Simulation summary

* interstitial H near the interface of Si3N4 on the polar faces of Al0.25Ga0.75N, defect bound to 1 N at q = +1 and to 1 Si at q = -1, located in amorphous Si3N4 5.4 Å from interface 2 with N-polar (000-1) Al0.25Ga0.75N: HISS (remark: one site in one model; includes a wider rearrangement of the stack; not converged with the cell's size; the same calculation in HSE06 missed its lab check) effective correlation energy U (negative for negative-U behavior), charge state 0 -2.29 eV
* N occupying the oxygen site in underdense a-InGaZnO4 (ρ = 5.53 g cm⁻³), fourfold O site in the pristine host, with Ga at 1.90 Å and In at 2.25, 2.25 and 2.32 Å: DD-PBE0 (remark: a learned potential made the glass; not checked against measurements, and a related check on crystals missed; a single hole may be bound too weakly; one site in one model) effective U parameter (correlation energy) -0.24 eV